According to r²SCAN+D3(BJ), monoclinic Zr$_2$SnTiTe$_8$ (No. 12) (+1.5% biaxial strain parallel to (001)) has an a-axis length of 14.11 Å, a b lattice parameter of 8.156 Å, a length of lattice vector c of 8.180 Å, a theoretical density of 5.941 g/cm3, an average distance from each atom to its closest neighbor of 2.851 Å and a minimum distance from Ti to its nearest neighbors of 2.794 Å.
According to r²SCAN, hexagonal Na$_3$Sc$_3$Ga$_2$N$_6$ (No. 174) (+1.6% biaxial strain parallel to (0001)) has an a-axis length of 7.013 Å, a length of lattice vector c of 4.492 Å, a theoretical density of 3.708 g/cm3, an average distance from each atom to its closest neighbor of 2.014 Å, a minimum distance from Ga to its nearest neighbors of 1.870 Å and a maximum first-shell Ga–neighbour separation r$_{max}$ of 1.918 Å.